DFT results

Crystal, System, Method, Remark, Energy of the penetration transition state with respect to the free gas [eV]
"one CO2 molecule on free-standing monolayer h-BN with a 16-atom hole (four rings, fused as in pyrene) whose 10 rim atoms each carry one H", "the relaxed defect's two sides differ, and one is called the upper", rev-vdW-DF2 on r2SCAN+rVV10 geometries, "r2SCAN+rVV10 missed its lab check on the few such cases measured; partly strain, at r2SCAN+rVV10's lattice constant; only a gas that has settled in a well meets a barrier", -0.151
one HF molecule on free-standing graphene with a four-atom hole (one C and its three neighbours), -, RPBE-D3(0) on r2SCAN+rVV10 geometries, "r2SCAN+rVV10 missed its lab check on the few such cases measured; partly strain, at r2SCAN+rVV10's lattice constant", 2.59